{"compound": "unsupported 8-cation-layer Hf₀.₅Zr₀.₅O₂ (101) slab cleaved from the centrosymmetric orthorhombic Pbcn phase", "system": "indexed using lattice parameters 4.9, 5.7 and 5.2 Å, alternating planes of hafnium and zirconium, uptake of 2 H₂O per 41 Å² cell on each face", "method": "LDA on r²SCAN+rVV10 geometries", "remark": "the same calculation in r2SCAN+rVV10 missed its lab check; it may have no barrier to the lower form; only metastable", "surface energy σ (mean of both faces, relative to the crystal and free H2O at 0 K) [J/m²]": 0.17}
{"compound": "Si–Ge bond cleavage in SiH₂(GeH₃)-GeH₃ (a cluster model of SiGe) by HF₂⁻ in aqueous solution", "system": "associative pathway, 4 additional explicit waters, etchant concentration 1 mol/L", "method": "ωB97M-V/C-PCM//B3LYP-D4", "remark": "this method missed its lab check", "Gibbs free energy of the reactant complex relative to the separated reactants at 25 °C [kJ/mol]": 41.8, "ΔG(separated reactants → TS1) for Si-F formation with 2 H transfers at 25 °C [kJ/mol]": 68.1, "free energy of intermediate 1 (adduct) at 25 °C with respect to the separated reactants [kJ/mol]": 47.9, "relative Gibbs energy ΔG of INT2 (bond cleaved, incoming group bound to the central atom, 25 °C, separated reactants as zero) [kJ/mol]": 75.5, "Gibbs free energy of the third transition state (Si–F bond formation with 2 H transfers) relative to the separated reactants at 25 °C [kJ/mol]": 83.2, "ΔG(INT3) vs. separated reactants (bond broken, new group on the center, 25 °C) [kJ/mol]": 67.5}
{"compound": "amorphous In-Zn oxide (In:Zn = 1:1)", "system": "O atom (bonded to 3 In and 1 Zn; 2.62 Å from the defect) at interstitial H (charge -1; as H on metal; nearest metals Zn at 1.6 Å, In at 1.9 Å, Zn at 2.2 Å, In at 3.2 Å and In at 3.2 Å)", "method": "r2SCAN", "remark": "such values missed their lab check; a learned potential made the glass; usually not the lowest form at this charge", "nuclear quadrupole coupling constant C_Q of ¹⁷O [MHz]": 2.59, "quadrupole asymmetry parameter η": 0.35}
{"compound": "the gas-phase protolysis ZrCl4 + CH3SH → Zr(CH3S)Cl3 + HCl", "method": "ωB97M-V//ωB97X-D3(BJ)", "Eckart tunneling correction factor for the highest transition state at 100 °C": 1, "Eckart tunneling correction factor for the highest transition state at 200 °C": 1, "Eckart tunneling correction factor for the highest transition state at 300 °C": 1, "Eckart tunneling correction factor for the highest transition state at 400 °C": 1}
{"compound": "amorphous mixed oxide of indium, gallium and zinc in the atomic proportions 1:3:6", "system": "O atom (neighbours Ga at 1.84 Å (which has 4 O), Zn at 1.93 Å (4 O), In at 2.21 Å (6 O); 3.0 Å from the defect) at an O vacancy (charge +2; the missing O was bonded to 1 Ga and 3 Zn; nearest metals Zn at 2.0 Å, Zn at 2.0 Å, Ga at 2.2 Å, Zn at 2.8 Å and Ga at 3.0 Å), smeared by 1 eV, energy axis anchored to the peak position measured for ZnO", "method": "r²SCAN with half a core hole", "remark": "such values missed their lab check; a learned potential made the glass; includes a lasting rearrangement of the glass", "onset energy of the oxygen K-edge NEXAFS spectrum at the 0.25 Mb level [eV]": 531.48, "O K-edge absorption centroid position in the 528–548 eV window [eV]": 538.79, "1st peak energy in O K-XANES (of 3 peaks) [eV]": 534.1, "E_peak (O K-edge XAS, 2nd of 3 peaks) [eV]": 537.3, "O K-edge XAS peak energy E_peak (3rd of 3) [eV]": 544.6}
{"compound": "Co(CO)₂ adsorbate on the CoAl(110) slab with mixed Al–Co termination and a pre-existing Al adlayer of 13.2 atoms/nm²", "system": "supercell area of 0.91 nm²", "method": "r²SCAN+rVV10//rev-vdW-DF2", "remark": "the same calculation in rev-vdW-DF2 missed its lab check on clean surfaces; the slab's lower magnetic state isn't used", "formation energy relative to Co(s), CH₄(g), H₂O(g) and H₂(g) [eV]": 2.08}
{"compound": "hafnia", "space_group": "Pca2₁", "system": "complex of a Ta atom occupying a Hf lattice site and an Al atom occupying a Hf lattice site, ground-state structure at each charge state q", "method": "HSE06", "remark": "the supercell may bias an open shell's anisotropy; not checked against measurements", "Fermi level above EV at which the stable charge state changes between +1 and 0, for a hydrostatic volume change of -1.5% [eV]": 0.869, "Fermi level above EV at which the stable charge state changes between +1 and 0, for a hydrostatic volume change of +1.5% [eV]": 0.896, "(+1/0) charge transition level above the VBM at -2% biaxial strain in the (001) plane [eV]": 0.886, "(+1/0) charge transition level above the VBM at +2% biaxial strain in the (001) plane [eV]": 0.851, "CTL (+1/0) referenced to the valence band edge at -1% strain, uniaxial loading along [100] [eV]": 0.892, "CTL (+1/0) referenced to the valence band edge at +1% strain, uniaxial loading along [100] [eV]": 0.873}
{"compound": "single Mg adatom at a close-packed step on the Nb(110) surface", "method": "transition-state theory on PBEsol", "remark": "the same calculation in r2SCAN+rVV10 missed its lab check on barriers; only a scale, as the barrier is under 3 kT", "step-edge diffusion hop rate per path along the lower side of the step at 400 °C [s⁻¹]": 2.2e+11}
{"compound": "polar orthorhombic (Pca21) HfO2 with N on 3.12% of the anion sites and compensating vacancies on 1.56% of the O sites", "system": "(111) film at +2% biaxial strain, Hf32O61N2 cell, uniform polarization reversal with the polar and spacer layers swapping roles", "method": "r²SCAN+rVV10", "remark": "not checked against measurements", "energy difference between the reversed and initial states at fixed dopant positions [meV per formula unit]": 24.7, "half of the polarisation reversal 2P_s along the c-axis [μC/cm²]": 45.8, "Ps (⊥ film plane) [μC/cm²]": 26.1}
{"compound": "TiAl₂", "space_group": "Cmmm", "system": "complex of a Ti-site vacancy and the N interstitial, cell chosen so that a < b", "method": "RPBE + defect scattering theory", "remark": "not checked against measurements", "isotropic average of the dilute-limit defect resistivity per at.% [μΩ cm per at.%]": 58.2}
{"compound": "amorphous mixed oxide of indium, gallium and zinc in the atomic proportions 1:2:1", "system": "O atom (bonded to 1 In and 2 Ga; 3.78 Å from the defect) at an O vacancy with two H 2.2 and 4.7 Å away (charge +2; as one H on metal and a hydroxyl; the missing O was bonded to 2 In, 1 Ga and 1 Zn; the metals nearest to the vacant site are Zn at 2.0 Å, Ga at 2.1 Å, In at 2.5 Å, In at 2.9 Å and Ga at 3.2 Å)", "method": "r2SCAN", "remark": "not checked against measurements; a learned potential made the glass; without the cell's charged background, about 0.2 eV higher per unit of positive charge; with the core hole its sign may differ", "initial-state O 1s core-level binding energy shift relative to the O average in the defect-free film [eV]": 0.09, "ΔEB(O 1s, initial state) with respect to the same site in the defect-free cell [eV]": 0.31}
{"compound": "zinc-blende GaP", "space_group": "F-43m", "system": "N on P's site next to a vacancy of Ga, in its lowest form at each charge", "method": "r2SCAN", "remark": "not checked against measurements", "lowest eigenvalue of the elastic dipole tensor in charge state -3, with the Fermi level at the VBM (positive for lattice expansion) [eV]": -15.7, "intermediate principal value of the elastic dipole tensor (positive = expansive) for charge state -3, Fermi level at the VBM [eV]": -15.7, "largest principal value of the elastic dipole tensor in charge state -3 with the Fermi level at the VBM (positive for lattice expansion) [eV]": -9.1}
{"compound": "bare Al(111)", "system": "O atom (bonded to 3 Al of the surface) of reacted H2O2 (split into H2O (on Al) and O (on Al)), coverage 0.91 per nm²", "method": "RPBE ΔSCF on r²SCAN+rVV10 geometries", "remark": "its lab check passed, but had no case like this; other products may be lower", "O 1s BE (vs. EF, one-point calibration to experiment) [eV]": 530.95}
{"compound": "cubic yttria", "space_group": "Ia3̄", "system": "complex of the H interstitial and a Si atom occupying an Y lattice site, charge +1, spin 1/2, on the Y site with 6 O at a mean 2.28 Å, about C1 symmetry, nucleus: Y with 6 O at 2.22 to 2.34 Å, 3.57 Å from the atom with the most spin", "method": "r²SCAN on HSE06 geometries", "remark": "this charge is never the stable one; the isotropic part lacks core polarization", "⁸⁹Y isotropic hyperfine coupling constant [MHz]": -8.63, "Y-89 axial HFCC b (A∥ = a_iso + 2b) [MHz]": -0.65}
{"compound": "gallium(III) arsenide", "system": "Ag atom occupying a Ga lattice site, charge -1, spin 1/2, about C1 symmetry, nucleus: As with 4 Ga at 2.45 to 2.47 Å, 3.95 Å from the atom with the most spin", "method": "r²SCAN on HSE06 geometries", "remark": "sensitive to the k-mesh; rough, as it's sensitive to the k-mesh", "quadrupole coupling constant e²qQ/h of ⁷⁵As [MHz]": -5.97}
{"compound": "the reaction Cu(Me-amd)* → Cu* + Me-amd* on Al-terminated θ-CuAl2(001) precovered with 2.7 CH3CH(CH2)CH3 per nm²", "system": "1.46 nm² cell, Me-amd: N,N'-dimethylacetamidinate", "method": "harmonic transition-state theory on RPBE//rev-vdW-DF2", "remark": "the saddle has no imaginary mode on a rigid slab; the surface itself rearranges; the search may have missed a lower arrangement of the layer; may be too fast, as any rise to the separated fragments isn't counted", "log10 of the probability of reaction per impinging gas molecule at 300 °C, provided the layer does not block it": 0.0}
{"compound": "the reaction Ru(acac)2(CO)2* → Ru(acac)(CO)2* + acac* on Ru(0001) precovered with 5.0 CH3 per nm²", "system": "1.59 nm² cell, acac: acetylacetonate", "method": "harmonic transition-state theory on RPBE//rev-vdW-DF2", "remark": "any barrier to entering the layer is left out; may be too fast, as any rise to the separated fragments isn't counted", "log10 of the probability of reaction per impinging gas molecule at 300 °C, provided the layer does not block it": -38.6}
{"compound": "monoclinic ZrO2", "space_group": "P21/c", "system": "Nb on Zr's site next to a vacancy of O, charge -2, spin 1/2, on the O site with 4 Zr at a mean 2.21 Å, about C1 symmetry, nucleus: Nb with 6 O at 2.07 to 2.36 Å, part of the defect and with the most spin", "method": "HSE06", "remark": "transition-metal guests' couplings missed their lab check; much of the isotropic part may be the PAW potential's error; the PAW potential put a test molecule's isotropic part far off; the orbital term is left out, and may be large", "⁹³Nb isotropic hyperfine coupling constant [MHz]": -203}
{"compound": "elementary step Al(CH₃CH(CH₂)CH₃)Cl* → CH₃CH(CH₂)CH₃* + AlCl* over RuAl(110) (Al/Ru-terminated)", "method": "harmonic transition-state theory on RPBE//rev-vdW-DF2", "log10 of the forward rate constant in s⁻¹ at 200 °C": 9.0, "log10 of the forward rate constant in s⁻¹ at 300 °C": 9.6, "log10 of the forward rate constant in s⁻¹ at 400 °C": 10.0, "common logarithm of the rate constant of the back reaction in s⁻¹ per site, at 300 °C and unit coverages": 8.3}
{"compound": "(110) face of bare molybdenum", "system": "ordered monolayer of the phosphonic acid C7H9O3P (R-PO(OH)2 → RPO3H* + ½ H2, R = benzyl), 3.58 molecules/nm², 1 per cell", "method": "optB88-vdW on rev-vdW-DF2 geometries", "remark": "not checked against measurements", "reaction energy per molecule relative to the uncoated surface and gas-phase molecules (negative = favorable) [eV]": -3.33}
{"compound": "HfSi(210) surface reaction SiClF* → SiF* + Cl* (Si-terminated slab, cell edges b < c < a)", "method": "optB88-vdW//rev-vdW-DF2", "remark": "the same calculation in rev-vdW-DF2 missed its lab check", "forward activation barrier from the adsorbed reactant [eV]": 0.16}
{"compound": "As vacancy near the interface of pseudomorphic In₀.₅Al₀.₅As on In₀.₅Ga₀.₅As(001)", "system": "2.2 Å into the In0.5Al0.5As from interface 1, at a site bonded to 2 Al + 2 In, Fermi level at the VBM of In0.5Ga0.5As, against grey As", "method": "HSE06", "remark": "one site in one model; the defect moves or rebonds away from this site; not converged with the cell's size; not checked against measurements", "E_form(q = -3) [eV]": 6.45}
{"compound": "Pt2Si", "space_group": "I4/mmm", "system": "free-standing 0.4 nm thick (001) film, 3 atomic layers, both faces Si-terminated", "method": "PBEsol on rescaled r²SCAN geometries", "remark": "not checked against measurements", "energy per atom relative to the bulk crystal at 0 K (excess atoms referenced to diamond-structure Si) [eV atom⁻¹]": 0.469, "excess energy per unit nominal surface area at 0 K with diamond-structure silicon as the reference for surplus atoms [J/m²]": 0.97}
{"compound": "rutile SnO2", "space_group": "P42/mnm", "system": "Cd on Sn's site, net spin 1 μB at charge -1 and 0 μB at charge -2", "method": "HISS", "remark": "this method missed its lab check", "(1-/2-) thermodynamic transition level above the valence band edge [eV]": 1.86, "(1-/2-) thermodynamic transition level below the conduction band edge [eV]": 2.19}
{"compound": "interstitial O near the Al₂O₃/GaN(0001) interface", "system": "2.9 Å on the Al₂O₃ side of interface 2 (N-face GaN(0001̄)/a-Al₂O₃), bonded to 2 Al + 1 O at charge 0 and to 4 Al at charge -2", "method": "TASK", "remark": "one site in one model; its depth differs with its charge; the same calculation in HSE06 missed its lab check", "Hubbard U of the defect level, U_eff, with q = -1 as the middle charge state [eV]": 0.18}
{"compound": "RuCp2 adsorbed on Si(100)-(2×1), with one Br on each dimer atom", "system": "non-dissociative adsorption, θ = 0.85 nm⁻²", "method": "HSE06-D3//r²SCAN+rVV10", "remark": "not checked against measurements", "E_ads (negative for stable adsorption) [eV]": -0.64}
{"compound": "amorphous In-Zn oxide (In:Zn = 1:3)", "system": "Zn atom (bonded to 4 O at 1.92 to 2.11 Å), defect-free, quenched sample 5", "method": "LAK on r²SCAN geometries", "remark": "such values missed their lab check; a learned potential made the glass", "nuclear quadrupole coupling constant C_Q of ⁶⁷Zn [MHz]": 24.4}
{"compound": "near-interface V_O–F complex for SiO₂ on strain-relaxed Si₀.₅Ge₀.₅(001)", "system": "within non-crystalline SiO₂, 0.0 Å from interface no. 1", "method": "HSE06", "remark": "one site in one model; its depth differs with its charge; not checked against measurements", "binding energy Eb referenced to an isolated F atom, positive for a bound state, with the defect charge unchanged at 0 [eV]": 3.65, "binding energy Eb referenced to an isolated F atom, positive for a bound state, with the defect charge unchanged at -1 [eV]": 6.54, "energy cost of removing the bound F as a free atom with EF at the conduction band edge of Si₀.₅Ge₀.₅ [eV]": 4.09}
{"compound": "the aqueous cleavage of the Si-O bond of Si(OH)F2-OSiH3 (a cluster model of SiO2) by H3PO4", "system": "1 further explicit water, etchant at 1 mol/L, associative path", "method": "B3LYP-D4/C-PCM", "remark": "this method missed its lab check", "Gibbs free energy increase at 25 °C between the two points that define the ωB97M-V barrier [kJ/mol]": 49.4}
{"compound": "GaN", "space_group": "P63mc", "system": "Zn on Ga's site at the perfect basal screw dislocation, Burgers vector 1/3⟨11-20⟩, line along ⟨11-20⟩, core structure: shuffle set, in the middle of a six-membered ring, one defect per 12.7 Å of line", "method": "r2SCAN", "remark": "this method missed its lab check in Si", "dislocation binding energy for a Fermi level 0.16 eV above the valence band maximum, positive if attractive [eV]": 0.71, "dislocation binding energy for a Fermi level 2.15 eV above the valence band maximum, positive if attractive [eV]": 0.51}
{"compound": "amorphous In-Ga-Zn oxide (In:Ga:Zn = 3:1:1)", "system": "O atom (bonded to 4 In; 3.41 Å from the defect) at an O vacancy (charge 0; the missing O was bonded to 2 In and 1 Ga; nearest metals In at 1.6 Å, Ga at 1.7 Å, In at 2.2 Å, In at 3.1 Å and Zn at 3.5 Å)", "method": "r2SCAN", "remark": "such values missed their lab check; a learned potential made the glass; the sign means little, as η is near 1", "nuclear quadrupole coupling constant C_Q of ¹⁷O [MHz]": 1.56, "quadrupole asymmetry parameter η": 0.91}
{"compound": "TiBr4 adsorbed on Si-terminated C54-TiSi2(111) precovered with 3.7 N(CH3)2 per nm²", "system": "1.36 nm² cell", "method": "optB88-vdW//rev-vdW-DF2", "remark": "a rough estimate, and no saddle; the path's top lies elsewhere", "E_barrier for adlayer penetration, from the gas phase [eV]": 0.20}